Formula  Space group  Method  Remark  top zone-centre optical mode [cm-1]
Ba-Zn-Al compound BaZn2Al  R3m  PBEsol  without LO-TO splitting  256
CuSn2As3  Cc  PBEsol  without LO-TO splitting  246
Ca-Ga-Al compound CaGa2Al  Pnma  PBEsol  without LO-TO splitting  305
Zr-Sn compound Zr2Sn  I4/mcm  PET-OMat-S (machine-learned potential)  without LO-TO splitting  245
strontium magnesium palladium germanide (SrMgPdGe2)  I-4m2  MACE-MPA-0 (machine-learned potential)  without LO-TO splitting  256
strontium cobalt platinum oxide (Sr2CoPtO6)  I4/m  r2SCAN  doubtful: it relaxed to a cell whose proportions differ from the given one's by over 8%; without LO-TO splitting  637
Zr-Pt-Au-Al compound Zr3Pt2AuAl3  P-62m  PBEsol  without LO-TO splitting  332
TaMoSi  Pnma  SevenNet-l3i5 (machine-learned potential)  without LO-TO splitting  422
Ca-Pt-Au compound Ca4PtAu  C2/c  SevenNet-0 (machine-learned potential)  without LO-TO splitting  201
ordered Hf0.5Zr0.5TiAs  I4mm  PET-OMAD-S (machine-learned potential)  without LO-TO splitting  331
Rh2Pd3  R-3m  PBEsol  without LO-TO splitting  246
Ta-V compound Ta8V  I4/mmm  PBEsol  without LO-TO splitting  206
Rb2ZrCl4Br2  I4/m  PBEsol  without LO-TO splitting  306
ordered In0.4Ga0.4Al0.2As  I-4m2  PET-OMAD-S (machine-learned potential)  without LO-TO splitting  355
Ag5Cu  Cm  MEAM (force field)  without LO-TO splitting  173
tantalum niobium molybdenum phosphide (TaNbMoP3)  Cm  PET-OMat-S (machine-learned potential)  without LO-TO splitting  403